DFT results

PET-MAD corrected by r2SCAN, by classical dynamics gives KY2AgS4 (R3m) (element: Ag, temperature: 600, vacancies: 0) (remark: the mean slope of a curved Arrhenius plot) an activation energy of silver self-diffusion in the defect-free crystal from molecular dynamics with a DFT-corrected interatomic potential of 0.18 eV.